Computed values

crystal & space group & functional & result \\
\hline
Mg4Ga5 & C2/m & r2SCAN meta-GGA & mean Bader basin volume V$_{Bader}$ of Mg 7.3 Å3; mean Bader basin volume V$_{Bader}$ of Ga 28.5 Å3 \\
CaFeF4 & C2/c & r2SCAN+U & mean Bader basin volume V$_{Bader}$ of Ca 11.2 Å3; mean Bader basin volume V$_{Bader}$ of Fe 10.3 Å3; mean Bader basin volume V$_{Bader}$ of F 13.9 Å3 \\
Heusler LiNi2Ge & Fm-3m & r2SCAN meta-GGA & mean Bader basin volume V$_{Bader}$ of Li 2.8 Å3; mean Bader basin volume V$_{Bader}$ of Ni 13.2 Å3; mean Bader basin volume V$_{Bader}$ of Ge 15.1 Å3 \\
Cu1 In4 Mg1 S8 & No. 160 & r2SCAN meta-GGA & mean Bader basin volume V$_{Bader}$ of Cu 14.7 Å3; mean Bader basin volume V$_{Bader}$ of Mg 5.6 Å3; mean Bader basin volume V$_{Bader}$ of In 15.9 Å3; mean Bader basin volume V$_{Bader}$ of S 27.3 Å3 \\
F12 O1 Tl2 Zr3 & No. 166 & r2SCAN meta-GGA & mean Bader basin volume V$_{Bader}$ of Tl 29.2 Å3; mean Bader basin volume V$_{Bader}$ of Zr 9.4 Å3; mean Bader basin volume V$_{Bader}$ of O 12.9 Å3; mean Bader basin volume V$_{Bader}$ of F 13.2 Å3 \\
Ga1 Se4 Te4 V4 & No. 216 & r2SCAN meta-GGA & mean Bader basin volume V$_{Bader}$ of Ga 17.3 Å3; mean Bader basin volume V$_{Bader}$ of V 10.9 Å3; mean Bader basin volume V$_{Bader}$ of Te 32.7 Å3; mean Bader basin volume V$_{Bader}$ of Se 29.7 Å3 \\
Ir1 K2 O4 Rb2 & No. 12 & r2SCAN meta-GGA & mean Bader basin volume V$_{Bader}$ of Rb 25.9 Å3; mean Bader basin volume V$_{Bader}$ of K 20.2 Å3; mean Bader basin volume V$_{Bader}$ of Ir 20.2 Å3; mean Bader basin volume V$_{Bader}$ of O 16.8 Å3 \\
Br6 Hf1 Pb1 & No. 12 & r2SCAN+rVV10 & mean Bader basin volume V$_{Bader}$ of Pb 25.1 Å3; mean Bader basin volume V$_{Bader}$ of Hf 12.6 Å3; mean Bader basin volume V$_{Bader}$ of Br 37.6 Å3 \\
Mg2 Sb4 Sr3 & No. 12 & r2SCAN+rVV10 & mean Bader basin volume V$_{Bader}$ of Sr 21.1 Å3; mean Bader basin volume V$_{Bader}$ of Mg 7.7 Å3; mean Bader basin volume V$_{Bader}$ of Sb 51.6 Å3 \\
TbPaGe2O8 & I-4m2 & r2SCAN meta-GGA & mean Bader basin volume V$_{Bader}$ of Tb 13.0 Å3; mean Bader basin volume V$_{Bader}$ of Pa 14.8 Å3; mean Bader basin volume V$_{Bader}$ of Ge 8.0 Å3; mean Bader basin volume V$_{Bader}$ of O 14.4 Å3 \\
CuNiSe4 & C2/m & r2SCAN meta-GGA & mean Bader basin volume V$_{Bader}$ of Cu 11.9 Å3; mean Bader basin volume V$_{Bader}$ of Ni 10.6 Å3; mean Bader basin volume V$_{Bader}$ of Se 22.1 Å3 \\
Hf10 Ni1 Sb4 Sn1 & No. 97 & r2SCAN meta-GGA & mean Bader basin volume V$_{Bader}$ of Hf 17.3 Å3; mean Bader basin volume V$_{Bader}$ of Ni 19.3 Å3; mean Bader basin volume V$_{Bader}$ of Sn 25.4 Å3; mean Bader basin volume V$_{Bader}$ of Sb 28.7 Å3 \\
Mg1 O4 Ti2 & No. 88 & r2SCAN+U & mean Bader basin volume V$_{Bader}$ of Mg 5.3 Å3; mean Bader basin volume V$_{Bader}$ of Ti 8.1 Å3; mean Bader basin volume V$_{Bader}$ of O 14.3 Å3 \\
B2 Ba1 Be2 F2 O6 Zn1 & No. 147 & r2SCAN meta-GGA & mean Bader basin volume V$_{Bader}$ of Ba 21.9 Å3; mean Bader basin volume V$_{Bader}$ of Zn 8.7 Å3; mean Bader basin volume V$_{Bader}$ of Be 1.4 Å3; mean Bader basin volume V$_{Bader}$ of B 1.5 Å3; mean Bader basin volume V$_{Bader}$ of O 13.2 Å3; mean Bader basin volume V$_{Bader}$ of F 12.6 Å3 \\
Cr2 Mn1 N1 Sn1 & No. 123 & r2SCAN meta-GGA & mean Bader basin volume V$_{Bader}$ of Cr 11.6 Å3; mean Bader basin volume V$_{Bader}$ of Mn 11.6 Å3; mean Bader basin volume V$_{Bader}$ of Sn 24.1 Å3; mean Bader basin volume V$_{Bader}$ of N 10.6 Å3 \\
Cr1 Cs1 Ge1 Te3 & No. 11 & r2SCAN+rVV10 & mean Bader basin volume V$_{Bader}$ of Cs 38.4 Å3; mean Bader basin volume V$_{Bader}$ of Cr 12.4 Å3; mean Bader basin volume V$_{Bader}$ of Ge 20.9 Å3; mean Bader basin volume V$_{Bader}$ of Te 41.1 Å3 \\